Computed values

reaction N2H4* → 2 NH2* on Ru(0001) precovered with 1.9 (EtCp) per nm², 1.59 nm² cell; harmonic transition-state theory on optB88-vdW//rev-vdW-DF2 (remark: the same calculation in rev-vdW-DF2 missed its lab check on clean surfaces' barriers; any barrier to entering the layer is left out); log10 of the reactive sticking coefficient at 300 °C, neglecting site blocking by the layer 0.0
reaction Mo((CH3)3CN)2(N(CH3)2)2* → Mo(CH3C(CH2)(CH3)N)((CH3)3CN)(N(CH3)2)2* + H* on Mo(110) precovered with 1.1 (CH3)3CN per nm², 1.75 nm² cell; harmonic transition-state theory on r2SCAN+rVV10//rev-vdW-DF2 (remark: the same calculation in rev-vdW-DF2 missed its lab check on clean surfaces' barriers; may be too fast, as any rise to the separated fragments isn't counted); log10 of the reactive sticking coefficient at 300 °C, neglecting site blocking by the layer 0.0